crystal	symmetry	case	method	remark	residual resistivity increase per at.% of defects, dilute limit [μΩ cm per at.%]
RuSi	Pm-3m	interstitial C next to a vacancy of Ru	r²SCAN + defect scattering theory	not checked against measurements	27.0